orthorhombic CoGaNiSc2 (No. 44) was studied in DFT (r2SCAN) (remark: metallic, and in good metals electrons carry most of the heat), where its B/G equals 2.48, its longitudinal sound velocity equals 5.49 km s⁻¹, its transverse elastic wave velocity v_t equals 2.81 km s⁻¹, its average speed of sound equals 3.15 km s⁻¹, its θ_D equals 375 K and its minimum lattice contribution to the thermal conductivity equals 0.99 W m⁻¹ K⁻¹.
orthorhombic Mo2Nb3W3 (No. 71) was studied in DFT (r2SCAN), where its resistivity × MFP, worst axis equals 10.5 ×10⁻¹⁶ Ω m².
orthorhombic Nb14SbW (No. 65) was studied in DFT (r2SCAN), where its hyperbolic bandwidth equals 0.00 eV and its mean imaginary part of the interband dielectric function from 800 to 2500 nm equals 58.
Within DFT (r2SCAN), NbWMo (C2/m) is found to have a minimum tungsten–molybdenum bond distance d_min of 2.74 Å and a minimum niobium–tungsten bond distance d_min of 2.77 Å.
Y3Ir4Sn4 (Immm) was studied in DFT (r2SCAN), where its ⟨V_Bader⟩(Y) equals 15.9 Å³, its ⟨V_Bader⟩(Ir) equals 25.5 Å³ and its ⟨V_Bader⟩(Sn) equals 22.1 Å³.
monoclinic F6K2NaNp (No. 14) was studied in r2SCAN+U, where its formation energy relative to the convex hull equals 67 meV atom⁻¹ and its volumetric mass density equals 4.31 g/cm^3.
Within r2SCAN+U, triclinic FeIn2O6Ti (No. 1) is found to have a band gap pressure coefficient of -1.6 meV/GPa, a calculated derivative of the band gap with respect to ln V of 0.27 eV, a calculated direct-gap volume deformation potential a_V of 0.10 eV, a log-log slope of magnetic moment versus volume of 0.04 and a bulk modulus of 166 GPa.
Within r2SCAN+U, orthorhombic CaCuO3Sr (No. 44) is found to have a number of 3d electrons per copper atom in filled states of 9.3, a centroid of the occupied Cu 3d PDOS (E_VBM = 0) of -4.02 eV, a number of 2p electrons per oxygen atom in filled states of 5.3 and a centroid of the occupied O 2p PDOS (E_VBM = 0) of -2.25 eV.